We ran DFT-HSE06 on K3RbTl4S4 (P3m1) (remark: doubtful: it includes the strain energy of another functional's geometry) and found that its mixing energy relative to RbTlS and KTlS in the P3m1 structure is 0.978 meV/atom.